| Formula | System | Method | Remark | Singlet–triplet electronic energy gap (E_T − E_S) [eV] |
|---|---|---|---|---|
| gaseous IrO2F2⁺ | singlet, cation of: difluorodioxoiridium | r²SCAN-D4//ωB97X-D3(BJ) | - | 0.29 |
| gaseous HfH2 | name: hafnium dihydride | ωB97M-V//ωB97X-D3(BJ) | spin-contaminated | 0.33 |